Simulation summary

crystal & space group & method & result \\
\hline
Ba2CaMgCd2Bi2As2 & Cm & DFT-HSE06 & mean distance from the Bi site to its first shell of neighbours 2.908 Å \\
Zr$_4$MnPdP$_2$ & Pm, no. 6 & DFT-PBEsol & density 7.115 g/cm³; mean distance to the nearest neighbour 2.544 Å; lattice constant a 5.312 Å; lattice constant b 3.683 Å; lattice constant c 7.488 Å; β of the conventional cell 110.4 ° \\